Calculated properties

sodium silver indium fluoride NaAg2InF8 in I422 by r2SCAN -> volume 13 Å³/atom
calcium palladium silicide CaPd4Si2 in P4_2/mnm by r2SCAN -> states at the Fermi level per eV per atom of its element (Ca 3d) 0.39, states at the Fermi level per eV per atom of its element (Pd 4d) 0.32, states at the Fermi level per eV per atom of its element (Si 3p) 0.64
Sr2Mn2P2N in C2/m by r2SCAN -> elastic constant (C11) 143 GPa, elastic constant (C12) 23.3 GPa, elastic constant (C13) 28.1 GPa, elastic constant (C22) 129 GPa, elastic constant (C23) 47.5 GPa, elastic constant (C33) 106 GPa
samarium ruthenium germanide Sm3Ru2Ge2 in Pbcm by r2SCAN -> colour CIELAB (L*) 79, colour CIELAB (a*) 0.00, colour CIELAB (b*) 1, colour CIELAB (C*) 1
Gd2Sc2Ge2O in I4/mmm by r2SCAN -> interband ε2 (3 eV) 11, interband ε2 (5 eV) 7.7
WAl2 in Cmcm by r2SCAN -> interband ε2 (0.5 eV) 20, interband ε2 (0.75 eV) 13, interband ε2 (1 eV) 23, interband ε2 (1.25 eV) 16, interband ε2 (1.5 eV) 13, interband ε2 (2 eV) 14
Sr-Cu-Al compound SrCuAl2 in Cmcm by r2SCAN -> mean Bader charge (Sr) 1.31 e, mean Bader charge (Cu) -2.30 e, mean Bader charge (Al) 0.49 e
Nb-V-W-Mo compound NbVWMo2 in P2_1/m by r2SCAN -> reflectance (450 nm) 58 %, reflectance (550 nm) 58 %, reflectance (633 nm) 60 %, reflectance (650 nm) 61 %
La-Rh-In compound LaRhIn in C2/m by r2SCAN -> mean Bader basin volume (La) 23.1 Å³, mean Bader basin volume (Rh) 23.2 Å³, mean Bader basin volume (In) 25.8 Å³
Hf-Co-Rh-Ga compound HfCoRhGa in F-43m by r2SCAN -> energy of formation -0.7 eV/atom
C7H6O3S in P2_1/c by r2SCAN+rVV10 -> hole mass (along b) 2.0 m_e
C10H22Cl2CuN2O8S2 in P-1 by r2SCAN+rVV10 shifted to the HSE06 gap -> onset of direct absorption at 1 per μm 3.81 eV, calculated onset above band gap 1.16 eV, onset of direct absorption at 10 per μm 3.92 eV, direct absorption at 589 nm 0.00 per μm, efficiency of an ideal solar cell 0.5 μm thick by direct absorption 0.1 %
SrRuGe3 in I4mm by r2SCAN -> permittivity at 633 nm (ε1) -7.4, permittivity at 633 nm (ε2) 17
Sc2Te3 in R-3c by r2SCAN + spin-orbit coupling -> valence split off energy 0.95 eV, valence spin splitting 0.00 meV, valence spin splitting coefficient α 0.00 eV Å, conduction spin splitting 0.00 meV, conduction spin splitting coefficient α 0.00 eV Å
Y4GaPTe2 in P2/m by r2SCAN+rVV10 -> interband ε2 (3 eV) 8.4, interband ε2 (5 eV) 9.4
francium silver gallium fluoride Fr2AgGaF6 in Fm-3m by HSE06 -> calculated band gap 4.8 eV